{"formula": "monoclinic HfO2", "sg": "#14", "case": "V(O)–Ba(Hf) pair, charge -3, spin 1/2, on the O site with 3 Hf at a mean 2.08 Å, about C1 symmetry, nucleus: Hf with 7 O at 2.11 to 2.24 Å, 3.23 Å from the atom with the most spin", "xc": "HSE06", "remark": "hardly checked against measurements for such a metal; the orbital term is left out, and may be large; the isotropic part lacks core polarization", "isotropic hyperfine coupling constant of ¹⁷⁷Hf [MHz]": -10.9, "¹⁷⁷Hf dipolar HFC A_dip (A∥ = A_iso + 2A_dip) [MHz]": 4.51}